Computed values

In1 O3 Sc1 [R-3, no. 148], (10-14) face, outermost layer O, subsurface 2 O
functional: r2SCAN meta-GGA
height of occupied surface states above the valence-band maximum (VBM): 0.75 eV
energy of the lowest unoccupied surface state below the CBM: 0.80 eV
average surface stress (fxx + fyy)/2 (positive in tension): 1.2 N/m

Mn2 O5 Sr2 [Pbam, no. 55], (100) face, outermost layer a half layer of O, subsurface O and SrO
functional: r2SCAN+U
height of occupied surface states above the valence-band maximum (VBM): 0.61 eV
average surface stress (fxx + fyy)/2 (positive in tension): -0.5 N/m

Al4 As3 Sb1 [P-43m, no. 215], (100) face, outermost layer a half layer of SbAs, subsurface 2 Al
functional: r2SCAN+rVV10
height of occupied surface states above the valence-band maximum (VBM): 0.21 eV
average surface stress (fxx + fyy)/2 (positive in tension): 1.5 N/m

y-Y2Si2O7, (001) face, outermost layer a half layer of Y, subsurface O and 2 O
functional: r2SCAN meta-GGA
height of occupied surface states above the valence-band maximum (VBM): 0.28 eV
energy of the lowest unoccupied surface state below the CBM: 1.07 eV
average surface stress (fxx + fyy)/2 (positive in tension): -0.4 N/m

Ag1 B1 F4 [Pnma, no. 62], (100) face, outermost layer F, subsurface 2 F (out of 3 F), B, F (out of 3 F), Ag and F
functional: r2SCAN meta-GGA
height of occupied surface states above the valence-band maximum (VBM): 0.32 eV
average surface stress (fxx + fyy)/2 (positive in tension): 0.1 N/m

CrSb(PO4)2 [P21/m], (10-1) surface, ending in O over 2 O
functional: r2SCAN+U
height of occupied surface states above the valence-band maximum (VBM): 0.26 eV
energy of the lowest unoccupied surface state below the CBM: 0.28 eV
average surface stress (fxx + fyy)/2 (positive in tension): 1.4 N/m

Ba1 Fe4 O8 Sr1 [P-31m, no. 162], (0001) face, outermost layer a half layer of Sr, subsurface 3 O
functional: r2SCAN+U
height of occupied surface states above the valence-band maximum (VBM): 0.10 eV
average surface stress (fxx + fyy)/2 (positive in tension): -0.7 N/m

Gd2 Ge1 O5 [P21/c, no. 14], (10-1) face, outermost layer O, subsurface O and O
functional: r2SCAN meta-GGA
height of occupied surface states above the valence-band maximum (VBM): 0.18 eV
average surface stress (fxx + fyy)/2 (positive in tension): 2.2 N/m

Ge1 O4 Zr1 [I41/amd, no. 141], (100) face, outermost layer O, subsurface ZrGeO2
functional: r2SCAN meta-GGA
height of occupied surface states above the valence-band maximum (VBM): 0.56 eV
energy of the lowest unoccupied surface state below the CBM: 0.29 eV
average surface stress (fxx + fyy)/2 (positive in tension): 2.9 N/m

Bi2 Mn1 S4 [C2/m, no. 12], (31-2) face, outermost layer S, subsurface Bi, S and BiS2
functional: r2SCAN meta-GGA
height of occupied surface states above the valence-band maximum (VBM): 0.16 eV
average surface stress (fxx + fyy)/2 (positive in tension): 0.4 N/m

Gd3 Nb1 O7 [P-1, no. 2], (102) face, outermost layer O, subsurface O and O
functional: r2SCAN meta-GGA
height of occupied surface states above the valence-band maximum (VBM): 0.24 eV
energy of the lowest unoccupied surface state below the CBM: 0.11 eV
average surface stress (fxx + fyy)/2 (positive in tension): 2.3 N/m

C2 N2 O2 Sr1 [R3c, no. 161], (11-20) face, outermost layer O, subsurface O and Sr
functional: r2SCAN meta-GGA
height of occupied surface states above the valence-band maximum (VBM): 0.33 eV
average surface stress (fxx + fyy)/2 (positive in tension): 0.5 N/m

NH4AlF4 [P42/mbc], (102) surface, ending in half a plane of F over HF2, half a plane of F and 3 H
functional: r2SCAN+rVV10
height of occupied surface states above the valence-band maximum (VBM): 0.52 eV
energy of the lowest unoccupied surface state below the CBM: 0.28 eV
average surface stress (fxx + fyy)/2 (positive in tension): 0.8 N/m

F6 Sr1 Zn2 [P-31m, no. 162], (10-10) face, outermost layer a half layer of SrF2, subsurface Zn
functional: r2SCAN meta-GGA
height of occupied surface states above the valence-band maximum (VBM): 0.31 eV
average surface stress (fxx + fyy)/2 (positive in tension): -0.2 N/m

calcite-type InBO3, (01-12) face, outermost layer a half layer of BO, subsurface O
functional: r2SCAN meta-GGA
height of occupied surface states above the valence-band maximum (VBM): 0.66 eV
energy of the lowest unoccupied surface state below the CBM: 0.28 eV
average surface stress (fxx + fyy)/2 (positive in tension): 1.1 N/m

K2U3O8(IO3)4 [P-1], (010) surface, ending in O over O and K
functional: r2SCAN meta-GGA
height of occupied surface states above the valence-band maximum (VBM): 0.18 eV
average surface stress (fxx + fyy)/2 (positive in tension): 0.6 N/m

Fe1 O6 Pt1 Sb1 [P-31c, no. 163], (10-10) face, outermost layer a half layer of Fe2O4, subsurface PtSbO4
functional: r2SCAN+U
height of occupied surface states above the valence-band maximum (VBM): 0.32 eV
energy of the lowest unoccupied surface state below the CBM: 0.52 eV
average surface stress (fxx + fyy)/2 (positive in tension): -0.9 N/m

argyrodite Ag7PS6, (100) face, outermost layer AgS (out of Ag2S), subsurface Ag (out of Ag2S), Ag, Ag, 4 S, Ag, S, Ag, Ag, 2 P, Ag, Ag, S, Ag, 4 S, Ag, Ag, Ag2S and Ag2S
functional: r2SCAN meta-GGA
height of occupied surface states above the valence-band maximum (VBM): 0.17 eV
average surface stress (fxx + fyy)/2 (positive in tension): -0.2 N/m

Br3 Ni1 Rb1 [P63/mmc, no. 194], (11-20) face, outermost layer Br, subsurface RbNiBr
functional: r2SCAN+U+rVV10
height of occupied surface states above the valence-band maximum (VBM): 0.39 eV
average surface stress (fxx + fyy)/2 (positive in tension): -0.1 N/m

Ni2SiO4 [Fd-3m], (100) surface, ending in half a plane of Ni2O4 over Si, Ni2O4, Si, Ni2O4, Si, Ni2O4 and Si
functional: r2SCAN+U
height of occupied surface states above the valence-band maximum (VBM): 0.60 eV
energy of the lowest unoccupied surface state below the CBM: 0.77 eV
average surface stress (fxx + fyy)/2 (positive in tension): -0.5 N/m

As1 Ca1 Sb1 Sr1 Zn1 [Cmc21, no. 36], (010) face, outermost layer Sr, subsurface As
functional: r2SCAN+rVV10
height of occupied surface states above the valence-band maximum (VBM): 0.11 eV
energy of the lowest unoccupied surface state below the CBM: 0.38 eV
average surface stress (fxx + fyy)/2 (positive in tension): 0.2 N/m

ZrCuSiAs-type LaMnAsO [P4/nmm], (102) surface, ending in MnO over As
functional: r2SCAN meta-GGA
height of occupied surface states above the valence-band maximum (VBM): 0.22 eV
average surface stress (fxx + fyy)/2 (positive in tension): 1.1 N/m

witherite (BaCO3), (001) face, outermost layer Ba, subsurface O
functional: r2SCAN meta-GGA
height of occupied surface states above the valence-band maximum (VBM): 0.23 eV
average surface stress (fxx + fyy)/2 (positive in tension): 0.3 N/m

Al2 Mg1 Te4 [I-4, no. 82], (100) face, outermost layer Te, subsurface a half layer of Te and MgAl2
functional: r2SCAN+rVV10
height of occupied surface states above the valence-band maximum (VBM): 0.82 eV
energy of the lowest unoccupied surface state below the CBM: 0.17 eV
average surface stress (fxx + fyy)/2 (positive in tension): 0.0 N/m

Ag1 C2 N3 [Pnma, no. 62], (001) face, outermost layer N, subsurface CN and AgC
functional: r2SCAN+rVV10
height of occupied surface states above the valence-band maximum (VBM): 0.24 eV
average surface stress (fxx + fyy)/2 (positive in tension): 0.1 N/m

1:2 ordered perovskite Ba3ZnTa2O9, (10-11) face, outermost layer a half layer of ZnO2, subsurface BaO
functional: r2SCAN meta-GGA
height of occupied surface states above the valence-band maximum (VBM): 0.43 eV
energy of the lowest unoccupied surface state below the CBM: 0.45 eV
average surface stress (fxx + fyy)/2 (positive in tension): -0.5 N/m

Ba1 S4 Tb2 [Pnma, no. 62], (001) face, outermost layer S, subsurface BaS
functional: r2SCAN+rVV10
remark: 4f levels left out
height of occupied surface states above the valence-band maximum (VBM): 0.13 eV
average surface stress (fxx + fyy)/2 (positive in tension): 0.4 N/m

Al4 Ba1 S7 [Pmn21, no. 31], (110) face, outermost layer S, subsurface Ba
functional: r2SCAN meta-GGA
height of occupied surface states above the valence-band maximum (VBM): 0.63 eV
energy of the lowest unoccupied surface state below the CBM: 0.24 eV
average surface stress (fxx + fyy)/2 (positive in tension): 0.0 N/m

Y3Mg2TiS8 [R-3m], (10-11) surface, ending in half a plane of Y over Mg
functional: r2SCAN meta-GGA
height of occupied surface states above the valence-band maximum (VBM): 0.36 eV
average surface stress (fxx + fyy)/2 (positive in tension): 0.0 N/m

Cu1 Gd1 O2 [R-3m, no. 166], (11-20) face, outermost layer Cu1 Gd1 O2, subsurface Cu1 Gd1 O2
functional: r2SCAN meta-GGA
height of occupied surface states above the valence-band maximum (VBM): 0.42 eV
energy of the lowest unoccupied surface state below the CBM: 0.21 eV
average surface stress (fxx + fyy)/2 (positive in tension): -0.3 N/m

F5 O1 Sn2 [C2/m, no. 12], (100) face, outermost layer F, subsurface F and F
functional: r2SCAN meta-GGA
height of occupied surface states above the valence-band maximum (VBM): 0.17 eV
average surface stress (fxx + fyy)/2 (positive in tension): 0.4 N/m

F1 Nd1 S1 [P4/nmm, no. 129], (101) face, outermost layer S, subsurface F
functional: r2SCAN meta-GGA
remark: 4f levels left out
height of occupied surface states above the valence-band maximum (VBM): 0.27 eV
average surface stress (fxx + fyy)/2 (positive in tension): 2.3 N/m